When MgBe2P2 in P-3m1 is calculated with DFT-r2SCAN, the V/N is 14 Å3/atom. When KBa4Bi3O in I4/mcm (temperature: 300) is calculated with Boltzmann equation in PET-MAD, on a structure that the potential relaxed and DFT didn't, the wave-like tunneling fraction of κL at room temperature from the Boltzmann transport equation with a machine learning potential is 8 %, the fractional four-phonon scattering rate Γ4/Γ_tot of heat-carrying phonons at room temperature from the Boltzmann transport equation (BTE) using an ML interatomic potential is 17 % and the cutoff MFP giving half of the total lattice thermal conductivity at room temperature by the BTE with a machine-learned force field is 25.3 nm. We ran r2SCAN+D4, averaged at 300 K on GaTeI in P3m1 and found that its mean hole effective mass mh* is 1.60 m0. We ran linear response in r2SCAN on Li3Al2 in R-3m and found that its electron-phonon coupling constant λ is 0.28. When BaNiO2 in Cmcm is calculated with r2SCAN+rVV10, the static k value is 23. When titanium disulphide in R-3m is calculated with an independent-particle absorption spectrum (r2SCAN+D4, shifted to HSE06's gap) (remark: by direct transitions alone, 0.48 eV above the indirect gap), the photon energy at which the absorption coefficient reaches 1 μm⁻¹ is 1.16 eV. When NaAgY2S4 in Imma is calculated with r2SCAN, averaged at 300 K, the mean hole effective mass mh* is 0.712 m0. We ran r2SCAN+rVV10 on KP2 in Cmcm and found that its magnetization M is 0.0 μ_B/atom. We ran DFT-PBEsol on Li2Ge4Sb3 in R-3m and found that its ΔHf is 0.0 eV atom⁻¹. In experiments on WSe2 (P63/mmc), the cohesive energy is 5.13 eV per atom (heats of formation). In experiments on WSe2 (hexagonal, P63/mmc), the density is 9 g/cm³. We ran r2SCAN+rVV10 on tungsten(IV) selenide in C2/m and found that its density is 8.86 g/cm3, its energy relative to the most stable decomposition products is 96 meV atom⁻¹, its crystal binding energy relative to isolated atoms is 5.12 eV atom⁻¹ and its D(EF) is 0.14 per eV per atom. When Ba4BiS5 in I4/m is calculated with r2SCAN+rVV10, the V/N is 31 Å3/atom. We ran HSE06 with spin-orbit coupling on KTlTe2 in I4/mcm and found that its energy gap Eg from HSE06 with spin-orbit interaction is 0.41 eV and its E_inv (HSE06, negative for inverted bands) is 0.94 eV. We ran DFT-r2SCAN on Sc2Ni3Si in P6_3/mmc and found that its ΔHf is -0.7 eV atom⁻¹. When Tl2PbZrS4 in C2/c is calculated with DFT-r2SCAN, the electron density-of-states effective mass is 0.37 m0, the effective electron mass mn* in the direction of lowest mass is 0.27 m0, the maximum directional electron effective mass is 0.50 m0, the vertical energy gap from the conduction band edge to the next band up is 0.61 eV, the hole density-of-states effective mass is 0.44 m0 and the effective hole mass mh* along the direction of smallest mass is 0.26 m0. When TlPd2S3 in Pmm2 is calculated with DFT-HSE06, the calculated energy gap is 0.0 eV. When Hf3Te2 in I4/mmm (wavelength: 633, thickness: 10) is calculated with r2SCAN+D4, the smallest principal value of ħω_p is 1.10 eV, the reflectivity at 633 nm is 35 %, the plasmonic figure of merit −ε′/ε″ at 633 nm is 0.00, the CIELAB lightness is 67, the a* is -2 and the CIE 1976 colour parameter b* is -3.